With r²SCAN, we obtain for TlGaSe [#164] a solar absorptivity of a planar surface of 53 %, a daylight transmittance at a film thickness of 200 nm of 0.0 %, an optical reflectivity at a wavelength of 633 nm of 55 %, a plasmonic figure of merit −ε′/ε″ at 633 nm of 0.60 and a polarised reflectance contrast ΔR at 633 nm of 17 points.
In experiments on NaOCN (R3m), the refractive index is 1.627 (F5_1 type, at 589 nm, along c). Calculations on NaOCN [#160] with HSE06, on the structure from r2SCAN, of the electrons alone, at long wavelengths yield a HSE06 refractive index of 1.455 and a Δn (HSE06) of 0.247.